First-principles data

r2SCAN+rVV10 run on Al-doped rutile TiO2 with 2 Al replacing Ti and 1 O vacancy per 16 formula units, lowest arrangement found, (001) film at -2% biaxial strain, space group Fmm2, the ideal rutile cell's axes a ≤ b (remark: this method missed its lab check; the rutile cell can't hold a distortion that may lower it; functionals disagree on whether it's polar; the cell is polar, so this may be a frozen ferroelectric's response; r2SCAN+rVV10 missed a lab check of how strain shifts anatase's soft mode; undoped rutile TiO2 comes out much too soft) finished: wavenumber of the soft transverse optical phonon polarised along a = 92 1/cm, soft-mode frequency ωs in the b direction = 92 1/cm, ω_soft (E ∥ c) = 56 1/cm, soft-mode fraction of the ionic dielectric constant along a = 0.28, soft-mode share of the b-axis lattice permittivity = 0.28, ratio of the soft-mode dielectric strength to the ionic permittivity along c = 0.56
DFT-LDA run on anatase TiO2 with 3 Ge for Ti in 8 formula units, one quasi-random cell, stress-free, space group P2, the ideal anatase cell's axes a ≤ b (remark: the same calculation in r2SCAN+rVV10 missed its lab check) finished: wavenumber of the soft transverse optical phonon polarised along a = 291 1/cm, soft-mode frequency ωs in the b direction = 291 1/cm, ω_soft (E ∥ c) = 325 1/cm, soft-mode fraction of the ionic dielectric constant along a = 0.22, soft-mode share of the b-axis lattice permittivity = 0.22, ratio of the soft-mode dielectric strength to the ionic permittivity along c = 0.16
DFT (PBEsol) run on rutile TiO2, (110) film clamped to the lattice of MoO2, space group Imma, the ideal rutile cell's axes a ≤ b (remark: the same calculation in r2SCAN+rVV10 missed its lab check; r2SCAN+rVV10 missed a lab check of how strain shifts anatase's soft mode; undoped rutile TiO2 comes out much too soft) finished: wavenumber of the soft transverse optical phonon polarised along a = 169 1/cm, soft-mode frequency ωs in the b direction = 169 1/cm, ω_soft (E ∥ c) = 139 1/cm, soft-mode fraction of the ionic dielectric constant along a = 0.65, soft-mode share of the b-axis lattice permittivity = 0.65, ratio of the soft-mode dielectric strength to the ionic permittivity along c = 0.12
DFT (PBEsol) run on rocksalt MgO with 4 Mg replaced by Be in a supercell of 16 formula units, one quasi-random cell, (001) film clamped to the lattice of TiN, space group P1, pseudocubic axes a ≤ b (remark: the same calculation in r2SCAN+rVV10 missed its lab check; r2SCAN+rVV10 missed a lab check of how strain shifts anatase's soft mode) finished: wavenumber of the soft transverse optical phonon polarised along a = 414 1/cm, soft-mode frequency ωs in the b direction = 380 1/cm, ω_soft (E ∥ c) = 379 1/cm, soft-mode fraction of the ionic dielectric constant along a = 0.10, soft-mode share of the b-axis lattice permittivity = 0.07, ratio of the soft-mode dielectric strength to the ionic permittivity along c = 0.07
DFT (PBEsol) run on TiO2:Sb,N (rutile, 2 Sb_Ti + 2 N_O in 8 f.u.), lowest-energy arrangement identified, zero stress, space group Cm (No. 8), axes of the ideal rutile cell with a ≤ b (remark: the same calculation in r2SCAN+rVV10 missed its lab check; functionals disagree on whether it's polar; the cell is polar, so this may be a frozen ferroelectric's response; undoped rutile TiO2 comes out much too soft) finished: wavenumber of the soft transverse optical phonon polarised along a = 44 1/cm, soft-mode frequency ωs in the b direction = 44 1/cm, ω_soft (E ∥ c) = 135 1/cm, soft-mode fraction of the ionic dielectric constant along a = 0.24, soft-mode share of the b-axis lattice permittivity = 0.24, ratio of the soft-mode dielectric strength to the ionic permittivity along c = 0.14
DFT (PBEsol) run on anatase-phase TiO2 in which 2 La and 1 Mo replace Ti atoms in a cell of 8 formula units, stress-free P1 structure, lowest-energy arrangement identified, parent anatase axes, a ≤ b (remark: the same calculation in r2SCAN+rVV10 missed its lab check; the anatase cell is probably only metastable; the anatase cell is partly reconstructed; the cell is polar, so this may be a frozen ferroelectric's response) finished: wavenumber of the soft transverse optical phonon polarised along a = 45 1/cm, soft-mode frequency ωs in the b direction = 483 1/cm, ω_soft (E ∥ c) = 126 1/cm, soft-mode fraction of the ionic dielectric constant along a = 0.12, soft-mode share of the b-axis lattice permittivity = 0.11, ratio of the soft-mode dielectric strength to the ionic permittivity along c = 0.16
DFT (PBEsol) run on perovskite SrHfO3 supercell of 8 formula units with 1 Hf replaced by Mg and another 2 by Nb, lowest-energy config. found, stress = 0, SG P-1, pseudocubic a ≤ b ≤ c (remark: the same calculation in r2SCAN+rVV10 missed its lab check) finished: wavenumber of the soft transverse optical phonon polarised along a = 88 1/cm, soft-mode frequency ωs in the b direction = 80 1/cm, ω_soft (E ∥ c) = 153 1/cm, soft-mode fraction of the ionic dielectric constant along a = 0.11, soft-mode share of the b-axis lattice permittivity = 0.11, ratio of the soft-mode dielectric strength to the ionic permittivity along c = 0.26
DFT (PBEsol) run on SmScO3 (perovskite), stress-free Pnma crystal, a ≤ b ≤ c along the pseudocubic cell edges (remark: the same calculation in r2SCAN+rVV10 missed its lab check) finished: wavenumber of the soft transverse optical phonon polarised along a = 139 1/cm, soft-mode frequency ωs in the b direction = 167 1/cm, ω_soft (E ∥ c) = 167 1/cm, soft-mode fraction of the ionic dielectric constant along a = 0.56, soft-mode share of the b-axis lattice permittivity = 0.28, ratio of the soft-mode dielectric strength to the ionic permittivity along c = 0.28
DFT (PBEsol) run on TiO2 in the rutile structure with 2 N in place of O and 1 vacant O site for every 8 formula units, lowest-energy config. found, stress = 0, s.g. Imm2, ideal-rutile axes a ≤ b (remark: the same calculation in r2SCAN+rVV10 missed its lab check; undoped rutile TiO2 comes out much too soft) finished: wavenumber of the soft transverse optical phonon polarised along a = 115 1/cm, soft-mode frequency ωs in the b direction = 115 1/cm, ω_soft (E ∥ c) = 121 1/cm, soft-mode fraction of the ionic dielectric constant along a = 0.21, soft-mode share of the b-axis lattice permittivity = 0.21, ratio of the soft-mode dielectric strength to the ionic permittivity along c = 0.56
DFT-LDA run on RP-type layered perovskite Sr2TiO4, (001)-oriented film under +2% biaxial strain, space group I4/mmm, axes of the ideal Ruddlesden-Popper cell with a ≤ b (remark: the same calculation in r2SCAN+rVV10 missed its lab check; functionals disagree on whether it's polar; r2SCAN+rVV10 missed a lab check of how strain shifts anatase's soft mode) finished: wavenumber of the soft transverse optical phonon polarised along a = 42 1/cm, soft-mode frequency ωs in the b direction = 42 1/cm, ω_soft (E ∥ c) = 224 1/cm, soft-mode fraction of the ionic dielectric constant along a = 0.98, soft-mode share of the b-axis lattice permittivity = 0.98, ratio of the soft-mode dielectric strength to the ionic permittivity along c = 0.31
DFT-LDA run on perovskite SrTiO3 with 1 Ba for Sr in 4 formula units, (110) film at +2% biaxial strain, space group Pm, pseudocubic axes a ≤ b (remark: the same calculation in r2SCAN+rVV10 missed its lab check; for one orientation of the dopants; the cell is polar, so this may be a frozen ferroelectric's response; r2SCAN+rVV10 missed a lab check of how strain shifts anatase's soft mode; omits the quantum motion that keeps real SrTiO3 non-polar) finished: wavenumber of the soft transverse optical phonon polarised along a = 78 1/cm, soft-mode frequency ωs in the b direction = 78 1/cm, ω_soft (E ∥ c) = 78 1/cm, soft-mode fraction of the ionic dielectric constant along a = 0.41, soft-mode share of the b-axis lattice permittivity = 0.41, ratio of the soft-mode dielectric strength to the ionic permittivity along c = 0.31
DFT (PBEsol) run on TiO2 in its anatase form, (100) film at +1% biaxial strain, space group Imma, the ideal anatase cell's axes (remark: the same calculation in r2SCAN+rVV10 missed its lab check; r2SCAN+rVV10 missed a lab check of how strain shifts anatase's soft mode) finished: wavenumber of the soft transverse optical phonon polarised along a = 244 1/cm, soft-mode frequency ωs in the b direction = 200 1/cm, ω_soft (E ∥ c) = 318 1/cm, soft-mode fraction of the ionic dielectric constant along a = 0.78, soft-mode share of the b-axis lattice permittivity = 0.89, ratio of the soft-mode dielectric strength to the ionic permittivity along c = 1
DFT (PBEsol) run on Ga-doped rutile TiO2 with 2 Ga replacing Ti and 1 O vacancy per 8 formula units, epitaxial (110) film at a biaxial strain of -2%, most stable of the arrangements tested, Cm phase, in the ideal rutile frame with a ≤ b (remark: the same calculation in r2SCAN+rVV10 missed its lab check; for one orientation of the dopants; the cell is polar, so this may be a frozen ferroelectric's response; r2SCAN+rVV10 missed a lab check of how strain shifts anatase's soft mode; undoped rutile TiO2 comes out much too soft) finished: wavenumber of the soft transverse optical phonon polarised along a = 59 1/cm, soft-mode frequency ωs in the b direction = 59 1/cm, ω_soft (E ∥ c) = 288 1/cm, soft-mode fraction of the ionic dielectric constant along a = 0.61, soft-mode share of the b-axis lattice permittivity = 0.61, ratio of the soft-mode dielectric strength to the ionic permittivity along c = 0.22
DFT (PBEsol) run on perovskite-type SrTiO3 in which calcium replaces 4 of the strontium atoms in 8 formula units, one quasi-random cell, (001) film at -3% biaxial strain, space group P42mc, pseudocubic axes a ≤ b (remark: the same calculation in r2SCAN+rVV10 missed its lab check; the perovskite cell's tilts and polarity may come from its cation order; for one orientation of the dopants; the cell is polar, so this may be a frozen ferroelectric's response; r2SCAN+rVV10 missed a lab check of how strain shifts anatase's soft mode; omits the quantum motion that keeps real SrTiO3 non-polar) finished: wavenumber of the soft transverse optical phonon polarised along a = 79 1/cm, soft-mode frequency ωs in the b direction = 79 1/cm, ω_soft (E ∥ c) = 54 1/cm, soft-mode fraction of the ionic dielectric constant along a = 0.27, soft-mode share of the b-axis lattice permittivity = 0.27, ratio of the soft-mode dielectric strength to the ionic permittivity along c = 0.39
r2SCAN+rVV10 run on rutile TiO2 with 1 Mg for Ti and 2 F for O in 16 formula units, lowest arrangement found, stress-free, space group C2/m, the ideal rutile cell's axes a ≤ b (remark: this method missed its lab check; functionals disagree on whether it's polar; the soft mode is very sensitive to the pseudopotentials; undoped rutile TiO2 comes out much too soft) finished: wavenumber of the soft transverse optical phonon polarised along a = 58 1/cm, soft-mode frequency ωs in the b direction = 58 1/cm, ω_soft (E ∥ c) = 44 1/cm, soft-mode fraction of the ionic dielectric constant along a = 0.39, soft-mode share of the b-axis lattice permittivity = 0.39, ratio of the soft-mode dielectric strength to the ionic permittivity along c = 0.68
r2SCAN+rVV10 run on perovskite SrTiO3 with 1 La for Sr and 1 Al for Ti in 4 formula units, lowest arrangement found, (001) film at +3% biaxial strain, space group P1, pseudocubic axes a ≤ b (remark: this method missed its lab check; for one orientation of the dopants; the cell is polar, so this may be a frozen ferroelectric's response; r2SCAN+rVV10 missed a lab check of how strain shifts anatase's soft mode; omits the quantum motion that keeps real SrTiO3 non-polar) finished: wavenumber of the soft transverse optical phonon polarised along a = 121 1/cm, soft-mode frequency ωs in the b direction = 47 1/cm, ω_soft (E ∥ c) = 138 1/cm, soft-mode fraction of the ionic dielectric constant along a = 0.11, soft-mode share of the b-axis lattice permittivity = 0.32, ratio of the soft-mode dielectric strength to the ionic permittivity along c = 0.16
DFT-LDA run on anatase-type TiO2 containing 1 oxygen vacancy and 1 Ti-site Sr for every 8 formula units, stress-free P1 structure, lowest-energy arrangement identified, parent anatase axes, a ≤ b (remark: the same calculation in r2SCAN+rVV10 missed its lab check; the anatase cell is probably only metastable; the anatase cell is partly reconstructed) finished: wavenumber of the soft transverse optical phonon polarised along a = 246 1/cm, soft-mode frequency ωs in the b direction = 224 1/cm, ω_soft (E ∥ c) = 302 1/cm, soft-mode fraction of the ionic dielectric constant along a = 0.14, soft-mode share of the b-axis lattice permittivity = 0.12, ratio of the soft-mode dielectric strength to the ionic permittivity along c = 0.09
DFT-LDA run on r-TiO2 (rutile phase), (110) film strained 25% of the way to the lattice of WO2, space group Imma, the ideal rutile cell's axes a ≤ b (remark: the same calculation in r2SCAN+rVV10 missed its lab check; r2SCAN+rVV10 missed a lab check of how strain shifts anatase's soft mode; undoped rutile TiO2 comes out much too soft) finished: wavenumber of the soft transverse optical phonon polarised along a = 107 1/cm, soft-mode frequency ωs in the b direction = 107 1/cm, ω_soft (E ∥ c) = 101 1/cm, soft-mode fraction of the ionic dielectric constant along a = 0.17, soft-mode share of the b-axis lattice permittivity = 0.17, ratio of the soft-mode dielectric strength to the ionic permittivity along c = 0.31
r2SCAN+rVV10 run on rutile TiO2 with 1 Mg for Ti and 2 F for O in 8 formula units, lowest arrangement found, stress-free, space group C2/m, the ideal rutile cell's axes a ≤ b (remark: this method missed its lab check; undoped rutile TiO2 comes out much too soft) finished: wavenumber of the soft transverse optical phonon polarised along a = 73 1/cm, soft-mode frequency ωs in the b direction = 73 1/cm, ω_soft (E ∥ c) = 95 1/cm, soft-mode fraction of the ionic dielectric constant along a = 0.61, soft-mode share of the b-axis lattice permittivity = 0.61, ratio of the soft-mode dielectric strength to the ionic permittivity along c = 0.11
r2SCAN+rVV10 run on rocksalt MgO with 1 Mg replaced by Be in a supercell of 16 formula units, (001) film clamped to the lattice of TiN, space group Cm, pseudocubic axes a ≤ b (remark: this method missed its lab check; r2SCAN+rVV10 missed a lab check of how strain shifts anatase's soft mode) finished: wavenumber of the soft transverse optical phonon polarised along a = 402 1/cm, soft-mode frequency ωs in the b direction = 402 1/cm, ω_soft (E ∥ c) = 416 1/cm, soft-mode fraction of the ionic dielectric constant along a = 0.20, soft-mode share of the b-axis lattice permittivity = 0.20, ratio of the soft-mode dielectric strength to the ionic permittivity along c = 0.12
r2SCAN+rVV10 run on anatase TiO2 with 2 Sc for Ti and 1 Mo for Ti in 8 formula units, lowest arrangement found, stress-free, space group Cm, the ideal anatase cell's axes a ≤ b (remark: this method missed its lab check; the cell is polar, so this may be a frozen ferroelectric's response) finished: wavenumber of the soft transverse optical phonon polarised along a = 42 1/cm, soft-mode frequency ωs in the b direction = 57 1/cm, ω_soft (E ∥ c) = 315 1/cm, soft-mode fraction of the ionic dielectric constant along a = 0.45, soft-mode share of the b-axis lattice permittivity = 0.21, ratio of the soft-mode dielectric strength to the ionic permittivity along c = 0.27
DFT-LDA run on perovskite SrTiO3 supercell of 4 formula units with 1 Ti replaced by Ga and another 1 by Nb, lowest-energy config. found, stress = 0, SG P4/m, pseudocubic a ≤ b ≤ c (remark: the same calculation in r2SCAN+rVV10 missed its lab check; functionals disagree on whether it's polar; omits the quantum motion that keeps real SrTiO3 non-polar) finished: wavenumber of the soft transverse optical phonon polarised along a = 95 1/cm, soft-mode frequency ωs in the b direction = 95 1/cm, ω_soft (E ∥ c) = 59 1/cm, soft-mode fraction of the ionic dielectric constant along a = 0.57, soft-mode share of the b-axis lattice permittivity = 0.57, ratio of the soft-mode dielectric strength to the ionic permittivity along c = 0.94
DFT (PBEsol) run on periodic (100) heterostructure of rutile-structured TiO2 and ZrO2, (m, n) = (3, 3) cation planes, stress σ = 0, SG P2, ideal rutile basis (remark: the same calculation in r2SCAN+rVV10 missed its lab check; the cell is polar, so this may be a frozen ferroelectric's response; undoped rutile TiO2 comes out much too soft) finished: wavenumber of the soft transverse optical phonon polarised along a = 167 1/cm, soft-mode frequency ωs in the b direction = 182 1/cm, ω_soft (E ∥ c) = 273 1/cm, soft-mode fraction of the ionic dielectric constant along a = 0.17, soft-mode share of the b-axis lattice permittivity = 0.68, ratio of the soft-mode dielectric strength to the ionic permittivity along c = 0.37
DFT (PBEsol) run on Ca-substituted Ruddlesden-Popper Sr2TiO4 (1 Ca on Sr sites per 4 f.u.), stress-free, space group Cm, the ideal Ruddlesden-Popper cell's axes a ≤ b (remark: the same calculation in r2SCAN+rVV10 missed its lab check; the cell is polar, so this may be a frozen ferroelectric's response) finished: wavenumber of the soft transverse optical phonon polarised along a = 130 1/cm, soft-mode frequency ωs in the b direction = 132 1/cm, ω_soft (E ∥ c) = 218 1/cm, soft-mode fraction of the ionic dielectric constant along a = 0.33, soft-mode share of the b-axis lattice permittivity = 0.13, ratio of the soft-mode dielectric strength to the ionic permittivity along c = 0.21